Computed values

| Crystal | Space group | Case | Functional | Theoretical band gap [eV] |
|---|---|---|---|---|
| Fe3HoB2 | No. 191 | - | mBEEF | 0.00 |
| Bi2UO6 (11-20) | No. 164 | 3.9 Å slab | DFT-HSE06 | 3.82 |
| ZrPdGe | Pnma | - | WC | 0.00 |
| ZnAgTe2 (110) | No. 122 | 6.6 Å slab | vdW-DF2 | 0.00 |